DFT results

With TASK, we obtain for tetragonal LiFeI4 (I-4) a magnetic moment of 0.0 μB per atom.